* interstitial Mg in amorphous Ta2N, inserted into the largest voids, then relaxed, average over sites: RPBE on r²SCAN geometries (remark: the same calculation in r2SCAN missed its lab check; a learned potential made the glass; the glass settled further at some sites; single hops understate the barrier to diffusion) smallest single-jump activation barrier 1.99 eV, insertion energy at the transition state of the easiest hop, with respect to bulk Mg 2.73 eV
* interstitial V in amorphous Ta4N5, inserted into the largest voids, then relaxed, average over sites: PBEsol on r²SCAN geometries (remark: the same calculation in r2SCAN missed its lab check; a learned potential made the glass; the electronic state varies in some hops; the glass settled further at some sites; single hops understate the barrier to diffusion) smallest single-jump activation barrier 1.08 eV, insertion energy at the transition state of the easiest hop, with respect to bulk V 0.60 eV
* interstitial Re in amorphous Ti37Al27C36, inserted into the largest voids, then relaxed, average over sites: DFT (r2SCAN) (remark: this method missed its lab check; a learned potential made the glass; single hops understate the barrier to diffusion) smallest single-jump activation barrier 1.29 eV, insertion energy at the transition state of the easiest hop, with respect to bulk Re 1.33 eV
* an extra Ru atom in amorphous Ta36Si14N50, relaxed from the largest voids, mean over sites: DFT (r2SCAN) (remark: this method missed its lab check; a learned potential made the glass; the glass settled further at some sites; single hops understate the barrier to diffusion) smallest single-jump activation barrier 1.38 eV, insertion energy at the transition state of the easiest hop, with respect to bulk Ru 1.84 eV
* interstitial La in amorphous Ta36Si14N50, inserted into the largest voids, then relaxed, average over sites: RPBE on r²SCAN geometries (remark: the same calculation in r2SCAN missed its lab check; a learned potential made the glass; other atoms move most in some hops; the glass settled further at some sites; single hops understate the barrier to diffusion) smallest single-jump activation barrier 3.06 eV, insertion energy at the transition state of the easiest hop, with respect to bulk La 1.85 eV
* interstitial Sn in amorphous W2C, inserted into the largest voids, then relaxed, average over sites: PBEsol on r²SCAN geometries (remark: the same calculation in r2SCAN missed its lab check; a learned potential made the glass; single hops understate the barrier to diffusion) smallest single-jump activation barrier 3.26 eV, insertion energy at the transition state of the easiest hop, with respect to bulk Sn 5.36 eV
* interstitial Ta in amorphous Ta4N5, inserted into the largest voids, then relaxed, average over sites: DFT (r2SCAN) (remark: this method missed its lab check; a learned potential made the glass; the glass settled further at some sites; single hops understate the barrier to diffusion) smallest single-jump activation barrier 1.53 eV, insertion energy at the transition state of the easiest hop, with respect to bulk Ta 1.70 eV
* interstitial Ta in amorphous Ti42Si8N50, inserted into the largest voids, then relaxed, average over sites: PBEsol on r²SCAN geometries (remark: the same calculation in r2SCAN missed its lab check; a learned potential made the glass; single hops understate the barrier to diffusion) smallest single-jump activation barrier 1.79 eV, insertion energy at the transition state of the easiest hop, with respect to bulk Ta 1.04 eV
* interstitial Al in amorphous W2N, inserted into the largest voids, then relaxed, average over sites: PBEsol on r²SCAN geometries (remark: the same calculation in r2SCAN missed its lab check; a learned potential made the glass; other atoms move most in some hops; the glass settled further at some sites; single hops understate the barrier to diffusion) smallest single-jump activation barrier 1.78 eV, insertion energy at the transition state of the easiest hop, with respect to bulk Al 1.49 eV
* an extra Al atom in amorphous Ta39Al14N47, relaxed from the largest voids, mean over sites: RPBE on r²SCAN geometries (remark: the same calculation in r2SCAN missed its lab check; a learned potential made the glass; single hops understate the barrier to diffusion) smallest single-jump activation barrier 1.17 eV, insertion energy at the transition state of the easiest hop, with respect to bulk Al 2.09 eV
* interstitial Ir in amorphous Ni55W45, inserted into the largest voids, then relaxed, average over sites: PBEsol on r²SCAN geometries (remark: the same calculation in r2SCAN missed its lab check; a learned potential made the glass; single hops understate the barrier to diffusion) smallest single-jump activation barrier 2.29 eV
* interstitial Ru in amorphous Ti47N33O20, inserted into the largest voids, then relaxed, average over sites: PBEsol on r²SCAN geometries (remark: the same calculation in r2SCAN missed its lab check; a learned potential made the glass; single hops understate the barrier to diffusion) smallest single-jump activation barrier 1.26 eV, insertion energy at the transition state of the easiest hop, with respect to bulk Ru 2.74 eV
* an extra Ge atom in amorphous W2N, relaxed from the largest voids, mean over sites: PBEsol on r²SCAN geometries (remark: the same calculation in r2SCAN missed its lab check; a learned potential made the glass; the glass settled further at some sites; single hops understate the barrier to diffusion) smallest single-jump activation barrier 1.92 eV, insertion energy at the transition state of the easiest hop, with respect to bulk Ge 2.19 eV
* interstitial Ti in amorphous Ti47N33O20, inserted into the largest voids, then relaxed, average over sites: RPBE on r²SCAN geometries (remark: the same calculation in r2SCAN missed its lab check; a learned potential made the glass; single hops understate the barrier to diffusion) smallest single-jump activation barrier 1.31 eV, insertion energy at the transition state of the easiest hop, with respect to bulk Ti 0.78 eV
* interstitial W in amorphous Ru50Ta50, inserted into the largest voids, then relaxed, average over sites: PBEsol on r²SCAN geometries (remark: the same calculation in r2SCAN missed its lab check; a learned potential made the glass; some hops end in hardly any well; single hops understate the barrier to diffusion) smallest single-jump activation barrier 1.65 eV
* interstitial Cu in amorphous TaC, inserted into the largest voids, then relaxed, average over sites: PBEsol on r²SCAN geometries (remark: the same calculation in r2SCAN missed its lab check; a learned potential made the glass; other atoms move most in some hops; the glass settled further at some sites; single hops understate the barrier to diffusion) smallest single-jump activation barrier 1.25 eV, insertion energy at the transition state of the easiest hop, with respect to bulk Cu 0.91 eV